DFT results

We ran the study of adsorption in HSE06+D4 (starting from r²SCAN's structures) on the (11-20) surface of NbSBr (space group R3m) and found that its adsorption energy E_ads of CO calculated using HSE06 with the D4 dispersion correction is -1.14 eV.
We ran the study of adsorption in HSE06+D4 (starting from r²SCAN+rVV10's structures) on the (10-10) face of Li3HoCl6 (space group P321) and found that its adsorption energy E_ads of CO calculated using HSE06 with the D4 dispersion correction is -0.59 eV.
When the (01-12) face of 3R-CuScO2 is calculated with the study of adsorption in HSE06+D4 (starting from r²SCAN's structures), the adsorption energy E_ads of CO calculated using HSE06 with the D4 dispersion correction is -0.46 eV.
We ran the study of adsorption in HSE06+D4 (starting from r²SCAN+rVV10's structures) on the (001) face of ThOSe (space group P4/nmm) and found that its adsorption energy E_ads of CO calculated using HSE06 with the D4 dispersion correction is -0.67 eV.
We ran the study of adsorption in HSE06+D4 (starting from r²SCAN's structures) on the (100) face of ordered PtI1.5Cl0.5 (space group P2_1) and found that its adsorption energy E_ads of CO calculated using HSE06 with the D4 dispersion correction is -0.07 eV.
We ran the study of adsorption in HSE06+D4 (starting from r²SCAN's structures) on the (100) surface of Ag3SBr (space group Fmm2) and found that its adsorption energy E_ads of CO calculated using HSE06 with the D4 dispersion correction is -0.37 eV.